Simulation summary

Task: estimate the r2SCAN+rVV10 result for the barium bismuth fluoride BaBi2F12 (No. 2).
Answer: V/N 14.3 A^3/atom

Q: What does DFT-r2SCAN give for ordered ZnSe0.5S0.5 (No. 115)?
A: The isochoric specific heat capacity (298 K) is 0.382 kJ/(kg K).